Simulation summary

KCaBe₂(BO₃)₂F in P3̄1c was studied in r²SCAN shifted to the HSE06 gap, where its long-wavelength index of refraction equals 1.59, its optical dielectric constant equals 2.52, its index of refraction n for 589 nm light equals 1.60, its birefringence Δn at long wavelengths equals 0.044, its refractive-index anisotropy at 589 nm equals 0.046 and its Abbe number Vd equals 81.

V₃SBr₆Cl in Cm was studied in r²SCAN+U+rVV10 shifted to the HSE06 gap, where its long-wavelength index of refraction equals 2.25, its optical dielectric constant equals 5.06, its index of refraction n for 589 nm light equals 2.57, its birefringence Δn at long wavelengths equals 0.253, its refractive-index anisotropy at 589 nm equals 0.562 and its lowest photon energy with direct absorption coefficient α_dir ≥ 1 μm⁻¹ equals 2.17 eV.

Within r²SCAN+U shifted to the HSE06 gap, PbNiTeO₆ in P3̄1c is found to have a long-wavelength index of refraction of 2.10, an optical dielectric constant of 4.42, an index of refraction n for 589 nm light of 2.18, a birefringence Δn at long wavelengths of 0.102, a refractive-index anisotropy at 589 nm of 0.085 and a lowest photon energy with direct absorption coefficient α_dir ≥ 1 μm⁻¹ of 2.74 eV.

RaBi₂F₈ in C2/m was studied in r²SCAN shifted to the HSE06 gap+SOC, where its long-wavelength index of refraction equals 1.78, its optical dielectric constant equals 3.15, its index of refraction n for 589 nm light equals 1.81, its birefringence Δn at long wavelengths equals 0.022, its refractive-index anisotropy at 589 nm equals 0.024 and its Abbe number Vd equals 34.

Cs2CrPu3O12 in R-3m was studied in r²SCAN shifted to the HSE06 gap, where its long-wavelength index of refraction equals 2.39, its optical dielectric constant equals 5.70, its index of refraction n for 589 nm light equals 2.96, its birefringence Δn at long wavelengths equals 0.114, its refractive-index anisotropy at 589 nm equals 0.400 and its lowest photon energy with direct absorption coefficient α_dir ≥ 1 μm⁻¹ equals 2.05 eV.

Within r²SCAN+rVV10 shifted to the HSE06 gap, C₁₁H₂₃FeN₂SSi₂ in P1̄ is found to have a long-wavelength index of refraction of 1.74, an optical dielectric constant of 3.03, an index of refraction n for 589 nm light of 1.79, a birefringence Δn at long wavelengths of 0.133, a refractive-index anisotropy at 589 nm of 0.156 and an Abbe number Vd of 17.

Within r²SCAN+rVV10 shifted to the HSE06 gap, C₂H₁₀BGa in P2₁2₁2₁ is found to have a long-wavelength index of refraction of 1.64, an optical dielectric constant of 2.71, an index of refraction n for 589 nm light of 1.67, a birefringence Δn at long wavelengths of 0.028, a refractive-index anisotropy at 589 nm of 0.029 and an Abbe number Vd of 44.

Within r²SCAN+rVV10 shifted to the HSE06 gap, KNaPuSe₃ in P2₁/m is found to have a long-wavelength index of refraction of 2.70, an optical dielectric constant of 7.31, an index of refraction n for 589 nm light of 2.03, a birefringence Δn at long wavelengths of 0.695, a refractive-index anisotropy at 589 nm of 0.646 and a lowest photon energy with direct absorption coefficient α_dir ≥ 1 μm⁻¹ of 1.23 eV.

Within r²SCAN shifted to the HSE06 gap, BaPtPuS₃ in Cmcm is found to have a long-wavelength index of refraction of 3.39, an optical dielectric constant of 11.5, an index of refraction n for 589 nm light of 3.02, a birefringence Δn at long wavelengths of 0.643, a refractive-index anisotropy at 589 nm of 0.508 and a lowest photon energy with direct absorption coefficient α_dir ≥ 1 μm⁻¹ of 0.73 eV.

Within r²SCAN+U shifted to the HSE06 gap, Ce₄FeO₁₀ in P2/c is found to have a long-wavelength index of refraction of 2.47, an optical dielectric constant of 6.12, an index of refraction n for 589 nm light of 2.73, a birefringence Δn at long wavelengths of 0.164, a refractive-index anisotropy at 589 nm of 0.295 and a lowest photon energy with direct absorption coefficient α_dir ≥ 1 μm⁻¹ of 2.21 eV.

Within r²SCAN+U shifted to the HSE06 gap, Ca₃Fe₄V₆O₂₄ in P1̄ is found to have a long-wavelength index of refraction of 2.07, an optical dielectric constant of 4.29, an index of refraction n for 589 nm light of 2.16, a birefringence Δn at long wavelengths of 0.056, a refractive-index anisotropy at 589 nm of 0.061 and an Abbe number Vd of 17.

AgVS₂ in C2/m was studied in r²SCAN shifted to the HSE06 gap, where its long-wavelength index of refraction equals 3.16, its optical dielectric constant equals 9.99, its index of refraction n for 589 nm light equals 3.90, its birefringence Δn at long wavelengths equals 0.138, its refractive-index anisotropy at 589 nm equals 1.079 and its lowest photon energy with direct absorption coefficient α_dir ≥ 1 μm⁻¹ equals 1.57 eV.

C16H16BClFeO3 in P-1 was studied in r²SCAN+rVV10 shifted to the HSE06 gap, where its long-wavelength index of refraction equals 1.75, its optical dielectric constant equals 3.05, its index of refraction n for 589 nm light equals 1.78, its birefringence Δn at long wavelengths equals 0.122, its refractive-index anisotropy at 589 nm equals 0.142 and its Abbe number Vd equals 30.

Within r²SCAN+rVV10 shifted to the HSE06 gap, Ba2ZnZrS5 in Cmc21 is found to have a long-wavelength index of refraction of 2.44, an optical dielectric constant of 5.98, an index of refraction n for 589 nm light of 2.64, a birefringence Δn at long wavelengths of 0.147, a refractive-index anisotropy at 589 nm of 0.222 and a lowest photon energy with direct absorption coefficient α_dir ≥ 1 μm⁻¹ of 2.23 eV.

CsSbClF₃ in I4̄2m was studied in r²SCAN shifted to the HSE06 gap, where its long-wavelength index of refraction equals 1.69, its optical dielectric constant equals 2.87, its index of refraction n for 589 nm light equals 1.73, its birefringence Δn at long wavelengths equals 0.153, its refractive-index anisotropy at 589 nm equals 0.183 and its Abbe number Vd equals 25.

Experimentally, SrWO4 (I41/a) has a refractive index of 1.9267 (scheelite, single crystal, at 435.8 nm, in the basal plane, minimum deviation prism). Within r²SCAN shifted to the HSE06 gap, scheelite-type SrWO₄ is found to have a long-wavelength index of refraction of 1.91, an optical dielectric constant of 3.64, an index of refraction n for 589 nm light of 1.94, a birefringence Δn at long wavelengths of 0.031, a refractive-index anisotropy at 589 nm of 0.032 and an Abbe number Vd of 41.

Within r²SCAN+rVV10 shifted to the HSE06 gap, C₁₄H₁₄CdCl₂N₂O₄ in P1̄ is found to have a long-wavelength index of refraction of 1.80, an optical dielectric constant of 3.25, an index of refraction n for 589 nm light of 1.86, a birefringence Δn at long wavelengths of 0.414, a refractive-index anisotropy at 589 nm of 0.485 and an Abbe number Vd of 20.

In the lab, YOF (P4/nmm) shows a refractive index of 1.682 (tetragonal, at 589 nm, least principal value). tetragonal YOF in P4/nmm was studied in r²SCAN shifted to the HSE06 gap, where its long-wavelength index of refraction equals 1.76, its optical dielectric constant equals 3.11, its index of refraction n for 589 nm light equals 1.78, its birefringence Δn at long wavelengths equals 0.062, its refractive-index anisotropy at 589 nm equals 0.067 and its Abbe number Vd equals 58.

Within r²SCAN+rVV10 shifted to the HSE06 gap, RaMn2As2 in I4/mmm is found to have a long-wavelength index of refraction of 3.23, an optical dielectric constant of 10.4, an index of refraction n for 589 nm light of 3.81, a birefringence Δn at long wavelengths of 0.080, a refractive-index anisotropy at 589 nm of 0.279 and a lowest photon energy with direct absorption coefficient α_dir ≥ 1 μm⁻¹ of 1.37 eV.

Ca₃GaP₃ in Cmce was studied in r²SCAN shifted to the HSE06 gap, where its long-wavelength index of refraction equals 2.84, its optical dielectric constant equals 8.06, its index of refraction n for 589 nm light equals 3.28, its birefringence Δn at long wavelengths equals 0.079, its refractive-index anisotropy at 589 nm equals 0.217 and its lowest photon energy with direct absorption coefficient α_dir ≥ 1 μm⁻¹ equals 1.86 eV.

Within r²SCAN shifted to the HSE06 gap+SOC, UO₂(SeO₃) in P2₁/m is found to have a long-wavelength index of refraction of 1.93, an optical dielectric constant of 3.72, an index of refraction n for 589 nm light of 1.97, a birefringence Δn at long wavelengths of 0.058, a refractive-index anisotropy at 589 nm of 0.066 and an Abbe number Vd of 31.

C₁₄H₈S₄ in P1̄ was studied in r²SCAN+rVV10 shifted to the HSE06 gap, where its long-wavelength index of refraction equals 2.03, its optical dielectric constant equals 4.10, its index of refraction n for 589 nm light equals 2.14, its birefringence Δn at long wavelengths equals 0.653, its refractive-index anisotropy at 589 nm equals 0.806 and its Abbe number Vd equals 9.0.

(NH₄)₂S in Fm3̄m was studied in r²SCAN+rVV10 shifted to the HSE06 gap, where its long-wavelength index of refraction equals 1.73, its optical dielectric constant equals 2.98, its index of refraction n for 589 nm light equals 1.76, its Abbe number Vd equals 28, its lowest photon energy with direct absorption coefficient α_dir ≥ 1 μm⁻¹ equals 5.01 eV and its calculated onset–gap separation (E_onset − E_gap) equals 0.48 eV.

Within r²SCAN+U shifted to the HSE06 gap, La₂CuFeO₆ in P2₁/c is found to have a long-wavelength index of refraction of 2.82, an optical dielectric constant of 7.95, an index of refraction n for 589 nm light of 3.96, a birefringence Δn at long wavelengths of 0.056, a refractive-index anisotropy at 589 nm of 0.418 and a lowest photon energy with direct absorption coefficient α_dir ≥ 1 μm⁻¹ of 1.89 eV.

V₃TeI₄Cl₃ in Cm was studied in r²SCAN+U+rVV10 shifted to the HSE06 gap, where its long-wavelength index of refraction equals 2.65, its optical dielectric constant equals 7.02, its index of refraction n for 589 nm light equals 2.21, its birefringence Δn at long wavelengths equals 0.419, its refractive-index anisotropy at 589 nm equals 0.185 and its lowest photon energy with direct absorption coefficient α_dir ≥ 1 μm⁻¹ equals 1.27 eV.

C6H4N2O6 in P21/c was studied in r²SCAN+rVV10 shifted to the HSE06 gap, where its long-wavelength index of refraction equals 1.95, its optical dielectric constant equals 3.81, its index of refraction n for 589 nm light equals 2.08, its birefringence Δn at long wavelengths equals 0.567, its refractive-index anisotropy at 589 nm equals 0.732 and its Abbe number Vd equals 8.2.

Within r²SCAN+rVV10 shifted to the HSE06 gap, Ca2CdBiP in Cmc21 is found to have a long-wavelength index of refraction of 3.33, an optical dielectric constant of 11.1, an index of refraction n for 589 nm light of 4.02, a birefringence Δn at long wavelengths of 0.267, a refractive-index anisotropy at 589 nm of 0.419 and a lowest photon energy with direct absorption coefficient α_dir ≥ 1 μm⁻¹ of 1.18 eV.

CaPuO2I in P21/m was studied in r²SCAN shifted to the HSE06 gap, where its long-wavelength index of refraction equals 1.96, its optical dielectric constant equals 3.84, its index of refraction n for 589 nm light equals 2.02, its birefringence Δn at long wavelengths equals 0.065, its refractive-index anisotropy at 589 nm equals 0.104 and its Abbe number Vd equals 17.

Ra₃In₄O₉ in R3̄m was studied in r²SCAN shifted to the HSE06 gap, where its long-wavelength index of refraction equals 2.04, its optical dielectric constant equals 4.18, its index of refraction n for 589 nm light equals 2.11, its birefringence Δn at long wavelengths equals 0.069, its refractive-index anisotropy at 589 nm equals 0.070 and its Abbe number Vd equals 20.

Within r²SCAN shifted to the HSE06 gap+SOC, Li₃At₂Cl in Imm2 is found to have a long-wavelength index of refraction of 1.89, an optical dielectric constant of 3.57, an index of refraction n for 589 nm light of 1.95, a birefringence Δn at long wavelengths of 0.011, a refractive-index anisotropy at 589 nm of 0.013 and an Abbe number Vd of 18.

BaMnSe₃ in C2/c was studied in r²SCAN+rVV10 shifted to the HSE06 gap, where its long-wavelength index of refraction equals 4.40, its optical dielectric constant equals 19.4, its index of refraction n for 589 nm light equals 3.04, its birefringence Δn at long wavelengths equals 1.057, its refractive-index anisotropy at 589 nm equals 0.529 and its lowest photon energy with direct absorption coefficient α_dir ≥ 1 μm⁻¹ equals 0.22 eV.

Within r²SCAN shifted to the HSE06 gap+SOC, CsNa₃U₄Mo₂O₂₀ in P1̄ is found to have a long-wavelength index of refraction of 1.93, an optical dielectric constant of 3.73, an index of refraction n for 589 nm light of 1.99, a birefringence Δn at long wavelengths of 0.036, a refractive-index anisotropy at 589 nm of 0.021 and an Abbe number Vd of 20.